Calculated properties

compound, symmetry, experiment, theory, net moment [μB/atom]
tetragonal PtNi3, "I4/mmm, No. 139", Ni0.75Pt0.25 (alloy): saturation moment per atom 0.44 μB, r2SCAN, 0.69